## wurtzite GeC (10-10), slab thickness 14.0 Å, H-passivated
revTPSS results
E_vac − E_VBM: 4.38 eV